Simulation summary

Crystal & Symmetry & Method & Result \\
\hline
Sn4AsTe2S & P2/m & r2SCAN+rVV10 & average Bader volume of Sn 23.6 Å3; average Bader volume of As 27.4 Å3; average Bader volume of Te 35.2 Å3; average Bader volume of S 26.4 Å3 \\
Rb2Ce(BO3)2 & R-3m & DFT-r2SCAN & average Bader volume of Rb 23.7 Å3; average Bader volume of Ce 15.8 Å3; average Bader volume of B 1.7 Å3; average Bader volume of O 16.5 Å3 \\
Cu5AgAu6 & Immm & DFT-r2SCAN & average Bader volume of Cu 11.2 Å3; average Bader volume of Ag 15.0 Å3; average Bader volume of Au 18.2 Å3 \\
La2Pd6GeB & R-3m & DFT-r2SCAN & average Bader volume of La 21.3 Å3; average Bader volume of Pd 19.6 Å3; average Bader volume of Ge 17.7 Å3; average Bader volume of B 6.3 Å3 \\
Rb2SmYSe4 & P2/m & r2SCAN+rVV10 & average Bader volume of Rb 28.2 Å3; average Bader volume of Sm 18.7 Å3; average Bader volume of Y 15.5 Å3; average Bader volume of Se 38.8 Å3 \\
TlYGa2I6 & R3 & r2SCAN+rVV10 & average Bader volume of Tl 33.7 Å3; average Bader volume of Y 16.1 Å3; average Bader volume of Ga 24.0 Å3; average Bader volume of I 51.0 Å3 \\
C12H24CdN10O10 & P-1 & r2SCAN+rVV10 & average Bader volume of Cd 14.7 Å3; average Bader volume of C 6.9 Å3; average Bader volume of O 17.7 Å3; average Bader volume of N 12.3 Å3; average Bader volume of H 3.8 Å3 \\
RbK2NpCl6 & P21/c & r2SCAN+U & average Bader volume of Rb 28.3 Å3; average Bader volume of K 22.9 Å3; average Bader volume of Np 21.1 Å3; average Bader volume of Cl 38.2 Å3 \\
Y4HfAs5 & I4/m & DFT-r2SCAN & average Bader volume of Y 15.3 Å3; average Bader volume of Hf 15.1 Å3; average Bader volume of As 31.6 Å3 \\
Ca5In4Sb5 & P4nc & r2SCAN+rVV10 & average Bader volume of Ca 15.7 Å3; average Bader volume of In 27.4 Å3; average Bader volume of Sb 43.7 Å3 \\
La3Cu3Al & Cmcm & DFT-r2SCAN & average Bader volume of La 25.2 Å3; average Bader volume of Cu 21.7 Å3; average Bader volume of Al 20.8 Å3 \\
C8H12N2O6 & P21 & r2SCAN+rVV10 & average Bader volume of C 7.6 Å3; average Bader volume of H 4.4 Å3; average Bader volume of O 16.5 Å3; average Bader volume of N 12.5 Å3 \\
ScMn6P4 & P-6m2 & DFT-r2SCAN & average Bader volume of Sc 10.4 Å3; average Bader volume of Mn 10.7 Å3; average Bader volume of P 17.1 Å3 \\
BiIn2CrO6 & R3 & r2SCAN+U & average Bader volume of Bi 17.4 Å3; average Bader volume of In 12.1 Å3; average Bader volume of Cr 8.3 Å3; average Bader volume of O 13.1 Å3 \\
YCuSnTe3 & P21/m & r2SCAN+rVV10 & average Bader volume of Y 16.2 Å3; average Bader volume of Cu 15.1 Å3; average Bader volume of Sn 25.2 Å3; average Bader volume of Te 39.5 Å3 \\
Ti5C3As2 & R-3m & DFT-r2SCAN & average Bader volume of Ti 8.7 Å3; average Bader volume of C 13.4 Å3; average Bader volume of As 21.0 Å3 \\